{"compound": "TiPS4", "system": "sheet, on the lattice of CrPS4", "method": "GGA-PBEsol", "nearest-neighbor distance averaged over all atoms [Å]": 2.117, "vertical distance between the top and bottom atoms [Å]": 3.902, "average nearest-neighbor distance at the 6-coordinate Ti site [Å]": 2.458}
{"compound": "gallium monotelluride (GaTe)", "system": "isolated sheet, strained +1.5% along both in-plane axes", "method": "GGA-PBEsol", "nearest-neighbor distance averaged over all atoms [Å]": 2.561, "vertical distance between the top and bottom atoms [Å]": 4.933, "minimum first-shell distance around Ga [Å]": 2.440, "maximum distance from Ga to its first-shell neighbors [Å]": 2.682}
{"compound": "Mn2PtNi5", "space_group": "Pmmm", "system": "on the lattice of Mn2CoNi5", "method": "GGA-PBEsol", "nearest-neighbor distance averaged over all atoms [Å]": 2.423, "average nearest-neighbor distance at the 12-coordinate Pt site [Å]": 2.507}
{"compound": "manganese disulphide (MnS2)", "space_group": "Pnnm", "system": "[100] axis strained by +1.5%, remaining dimensions unchanged", "method": "GGA-PBEsol", "nearest-neighbor distance averaged over all atoms [Å]": 2.214, "minimum first-shell distance around S [Å]": 2.214, "maximum distance from S to its first-shell neighbors [Å]": 2.355}